compound; space group; system; theory; remark; result; experiment
iron pyrite (FeS2); -; cobalt substitutional on iron, 1 in 8; DFT-PBE; -; energy of substitution 0.53 eV; -
HfTi2; P-6m2; -; DFT-PBEsol; -; mean density of states in a window of roughly ±0.2 eV centred on E_F 1.034 states/eV per atom; -
rocksalt ClLi(110) surface; Fm-3m; 8.9 Å film; DFT-PBE; doubtful: it includes the strain energy of another functional's geometry; γ_surf 0.31 J/m2; -
MoWN2; P-6m2; (11-20) surface, 8.5 Å film; rev-vdW-DF2; -; mean density of states in a window of roughly ±0.2 eV centred on E_F 0.504 states/eV per atom; -
B2 CoFe; Pm-3m; -; WC; -; "mean density of states in a window of roughly ±0.2 eV centred on E_F 0.754 states/eV per atom; mean carrier speed at the Fermi energy 3.751 10⁵ m/s; spin polarization P close to the Fermi level -57.63 %; largest on-site spin moment 2.738 Bohr magnetons"; ordered moment = 2.9 μB (for Fe, ordered alloy, neutron diffraction and magnetometer)
rhombohedral graphite (C); -; nanosheet, 2 layers; rev-vdW-DF2; -; "avg. NN distance r_NN 1.423 Å; thickness between the outermost atoms 3.368 Å; average spacing between adjacent layers 3.368 Å"; -
Al4Zr2C5; R-3m; -; WC; -; mean density of states in a window of roughly ±0.4 eV centred on E_F 0.171 states/eV per atom; -
WRuIr2O8; P2/m; -; DFT-PBEsol; doubtful: it includes the strain energy of another functional's geometry; ΔE_f -1.21 eV per atom; -